At the MS1 level, La$_3$Cu$_4$Ge$_4$ (lanthanum copper germanide) (I-43m, cubic) (remark: doubtful: it includes the strain energy of another functional's geometry) shows a formation energy from the elements of -0.48 eV/atom.